DFT results

formula, case, method, remark, result
α-gallium(III) oxide, "hydrogen incorporated on the oxygen sublattice (HO), +1 charge state, 1 × 10²⁰ defects per cm³, excluding scattering by free carriers, isotropic average", PBEsol (partly with r²SCAN force constants) + T-matrix and Boltzmann transport, the same calculation in r2SCAN missed its lab check on dopants that give free carriers; the defect's scattering is probably a little low, phonon thermal conductivity kph at 300 K for a Casimir length of 20 nm 5.44 W m⁻¹ K⁻¹; phonon thermal conductivity kph at 300 K for a Casimir length of 100 nm 8.25 W m⁻¹ K⁻¹; phonon thermal conductivity kph at 300 K for a Casimir length of 1000 nm 12.0 W m⁻¹ K⁻¹
fluorinated α-Al2O3 (0001) surface with an F coverage of 15.3 nm⁻², "reaction Al* + 3 F* + SiBr4(g) → Al vacancy + AlF2Br(g) + SiFBr3(g) at a top Al atom (originally bonded to 3 O and 3 F), surface unit cell of 1.37 nm²", rev-vdW-DF2//r²SCAN+rVV10, r2SCAN+rVV10 missed its lab check on which materials etch, "overall reaction energy, normalised to the number of atoms removed 3.77 eV"